Calculated properties

Calculations on VBr2I (space group Cmcm) with r2SCAN+D3(BJ)-ATM (remark: doubtful: the cells may differ in a second way, such as a distortion that only some of them made, so their differences needn't come from the stated change) yield a D(E) averaged from about 0.4 eV below to about 0.4 eV above EF of 0.403 states/eV per atom and a spin polarization near EF of 98.83 %.
Calculations on neutral Al on the Ru site in RuRhCoAl (space group P3m1) (36-atom cell) with PBEsol yield a D(E) averaged from about 0.4 eV below to about 0.4 eV above EF of 0.924 states/eV per atom, a spin polarization near EF of -19.62 % and a maximum site-projected spin moment of 1.720 μB.
Calculations on neutral interstitial Ba in BaSrZn2 (space group P4/mmm) (32-atom cell) with HSE06 yield a D(E) averaged from about 0.4 eV below to about 0.4 eV above EF of 0.647 states/eV per atom.
With HSEsol, we obtain for O substituting for N (next to 3 Mo and 3 Zr) in ZrMoN2 (space group Pnma) (1 in 16) a D(E) averaged from about 0.4 eV below to about 0.4 eV above EF of 0.178 states/eV per atom.